crystal  symmetry  case  method  remark  result
Li<sub>2</sub>BaTiO<sub>4</sub>  I-42m  -  PBEsol  -  B<sub>0</sub> 81 GPa
Zn<sub>4</sub>SeS<sub>2</sub>Te  I-4  biaxial ε<sub>∥</sub> = -2%, (100) plane  PBEsol  without LO-TO splitting  highest phonon wavenumber at q = 0 (without LO–TO splitting) 317 cm^-1
Ba<sub>3</sub>HfSn<sub>2</sub>O<sub>9</sub>  P-3m1  -  vdW-DF3-opt1  -  volume 14.3 Å3/atom
CsRbHgGeSe<sub>4</sub>  I222  -  HSE06  -  hole eff. mass (directional harmonic avg.) 0.744 m0; ΔH<sub>mix</sub> relative to Rb<sub>2</sub>HgGeSe<sub>4</sub> (I-42m) and Cs<sub>2</sub>HgGeSe<sub>4</sub> (I-42m) 1.753 meV/atom
Sr2YLaIr  P4/mmm  -  BLYP  -  volume 39.7 Å3/atom
Cs<sub>2</sub>RbIrH<sub>6</sub>  Fm-3m  -  BEEF-vdW  -  aggregate compressional wave velocity V<sub>P</sub> 2.742 km s⁻¹; polycrystalline transverse sound velocity 1.562 km s⁻¹; Debye temperature from elastic wave velocities 193.9 K
CdI2-type silicon disulfide  -  +0.75% axial strain in the [11-20] direction  rev-vdW-DF2  -  frequency of the lowest Γ-point optical mode (negative values denote imaginary frequencies) 226.9 cm^-1
Hf<sub>2</sub>SSe<sub>2</sub>Te  P3m1  -  rev-vdW-DF2  -  ΔE<sub>f</sub> -1.39 eV/atom
MoNbAl<sub>2</sub>  P4/mmm  -  PET-OMAD-S (machine-learned potential)  without LO-TO splitting  highest phonon wavenumber at q = 0 (without LO–TO splitting) 331 cm^-1
Fe<sub>3</sub>RuSi<sub>4</sub>  Im-3m  -  RPA@r²SCAN  -  ΔH<sub>mix</sub> relative to FeSi (Pm-3m) and RuSi (Pm-3m) 36.78 meV/atom
Al5P3As2  R3m  -2.4% biaxial strain in the (0001) plane  SCAN0  -  calculated bandgap energy 2.67 eV
Au5Pd  R32  -  AM05  -  density of states within about 0.2 eV of the Fermi energy 0.321 states/eV per atom
YScCTe  P-3m1  -  vdW-DF  -  density of states within about 0.2 eV of the Fermi energy 0.206 states/eV per atom
MgHfAs2  C2/m  -  MS-B86bl  -  density of states within about 0.4 eV of the Fermi energy 0.184 states/eV per atom
Ge<sub>3</sub>SeTe<sub>2</sub>  P3m1  -  r²SCAN  -  effective mass of electrons 0.22 m0
Ga2AlAsN2  P3m1  -  PET-MAD-S 1.6 (machine-learned potential)  -  ΔE<sub>f</sub> -0.49 eV/atom